Simulation summary

- Sb2Te3, sheet: GGA-PBE unit-cell parameter a 8.623 Å, z_max − z_min of the atomic positions 7.407 Å
- HfTaNbC3 [P3m1]: r²SCAN unit-cell parameter a 3.201 Å, c lattice constant 7.823 Å
- gamma-InSe [R3m]: PBE0@PBE computed min. direct gap 1.447 eV [expt.: smallest direct gap = 1.35 eV (rhombohedral)]
- CaPt3O4 [Pm-3n, no. 223]: GGA-PBE ΔEf -1.1 eV per atom
- WC-type NbN [P-6m2], (11-20) surface, 8.8 Å film: rev-vdW-DF2 density of electronic states g(E) within roughly 0.2 eV on either side of the Fermi level 0.564 states/eV per atom
- NbSSe [P-3m1, no. 164], atomically thin sheet, 2 ML: PBE+D3(BJ) mean nearest-neighbour (NN) spacing 2.507 Å, z_max − z_min of the atomic positions 9.253 Å, mean layer spacing 5.934 Å
- Zr2TiSi3O12 [P2, no. 3]: LDA energy of mixing ΔE_mix (reference states: TiSiO4 and ZrSiO4, both in space group P2) -16.65 meV per atom
- BiSbSeTe2 [Pm]: r2SCAN+D3(BJ) (remark: doubtful) harmonic mean of the directional hole effective masses 0.180 mₑ
- YLuSc2O6 [R3, no. 146]: HSE computed electronic band gap 6.3 eV
- Si2CGe [R3m, no. 160], magnesium on the silicon site (MgSi) (next to 1 Ge and 3 Si), sublattice concentration 1/14: PBEsol+D3(BJ) density of electronic states g(E) within roughly 0.4 eV on either side of the Fermi level 0.147 states/eV per atom
- WMo(100) [Cmmm, no. 65], 9.5 Å thin film: GGA-PBE density of electronic states g(E) within roughly 0.2 eV on either side of the Fermi level 1.037 states/eV per atom
- CdZnS2(11-20) [P3m1, no. 156], 4.0 Å thin film: PET-MAD-S 1.6 (machine-learned potential) specific surface energy 0.4 J m-2
- InGaSbAs [P3m1]: LDA density of electronic states g(E) within roughly 0.4 eV on either side of the Fermi level 0.143 states/eV per atom
- Nb2WCN2 [Amm2], Ta substituting for Nb (next to 2 C and 4 N), 1 in 10: GGA-PBEsol density of electronic states g(E) within roughly 0.4 eV on either side of the Fermi level 0.173 states/eV per atom
- AlN, (110) surface slab, approximately 9 Å thick: GGA-PBEsol computed min. direct gap 1.046 eV
- Bi2Sb2S3Te3, titanium on the antimony site (TiSb) (6-fold site) in a sheet, sublattice concentration 1/4: WC (remark: doubtful) E_vac − E_VBM 4.9 eV
- Ga3AlO6 [R3, no. 146]: GGA-PBEsol C44 92.12 GPa, Hill-averaged Poisson ratio 0.295, polycrystalline longitudinal sound velocity 7.920 km s⁻¹, vt (polycrystal) 4.273 km s⁻¹, Debye temperature derived from elastic moduli 672.5 K
- rock-salt YN(110), 5.2 Å thin film: LDA computed electronic band gap 0.0 eV [expt.: bulk YN (Fm-3m): band gap = 1.5 eV]
- Sn3GeS4Se4, atomically thin sheet: HSE06@PBE (remark: doubtful) E_vac − E_VBM 6.4 eV
- Pb2SSe [R-3m, no. 166], neutral lead vacancy (VPb), 28-atom cell, chemical potentials of the pure elements: GGA-PBEsol (remark: doubtful) formation energy E_f 1.8 eV
- In2Ga2S3Se [P3m1, no. 156], mercury on the indium site (HgIn) (next to 1 In and 3 Se), (0001)-oriented, in-plane biaxial strain of +1.5%, 1 of 8 sites doped: GGA-PBEsol (remark: doubtful) net spin magnetisation per cell 0.000 μ_B, largest local magnetic moment (spin contribution) 0.000 μ_B
- Hf3SSe5 [P3m1, no. 156], neutral antisite sulfur on the selenium sublattice (SSe) (site 3 of 5), 36-atom cell, chemical potentials of the pure elements: PBE+D3(BJ) formation energy E_f -0.6 eV
- InGaS2 [P-3m1, no. 164], atomically thin sheet, 2 ML: PBE+D3(BJ) E_vac − E_VBM 5.9 eV
- Ti2ZrSSe5 [P3m1, no. 156], neutral antisite sulfur on the selenium sublattice (SSe) (site 4 of 5), 36-atom simulation cell: r2SCAN+rVV10 density of electronic states g(E) within roughly 0.4 eV on either side of the Fermi level 0.189 states/eV per atom
- Al2NP(11-20) [P3m1, no. 156], 5.2 Å thin film: r²SCAN computed min. direct gap 2.049 eV
- Hf2ZrTi2S10 [C2, no. 5], atomically thin sheet, 1-layer slab: PBE+D3(BJ) energy of cleavage 0.4 J m-2
- Sc2AgTiN4 [P-6m2, no. 187], carbon on the nitrogen site (CN) (5-fold site), dopant: C, 6.25%: GGA-PBEsol (remark: doubtful) density of electronic states g(E) within roughly 0.4 eV on either side of the Fermi level 0.252 states/eV per atom
- Sc2Zn2AlInO8 [Cm]: GGA-PBEsol mean interatomic distance between indium and its 6 nearest neighbouring atoms 2.235 Å, mean interatomic distance between aluminum and its 6 nearest neighbouring atoms 2.043 Å
- HfZrO4(001) [P21, no. 4], 10.5 Å thin film: LAK E_vac − E_VBM 4.0 eV
- BaSrF4(11-20) [R-3m, no. 166], 4.3 Å thin film: HSE06@PBE CBM depth below vacuum 1.0 eV
- LiCl [Immm], under -2% of biaxial strain in the (110) plane: WC computed largest energy gap near the Fermi level 6.479 eV, computed occupied-unoccupied gap 6.479 eV [expt.: unstrained LiCl (NaCl structure, Fm-3m): band gap = 9.4 eV]
- β-GaAlO3(110), 8.7 Å thin film: HSE06@PBE E_vac − E_VBM 8.1 eV